Al2TeSe2 [I4_1md] | r²SCAN+rVV10 | Al–Se nearest-neighbor distance: 2.41 Å | Al–Te nearest-neighbor distance: 2.57 Å
Ba2SiTe4 [P2_1/m] | r²SCAN+rVV10 | Si–Te nearest-neighbor distance: 2.50 Å | Ba–Te nearest-neighbor distance: 3.46 Å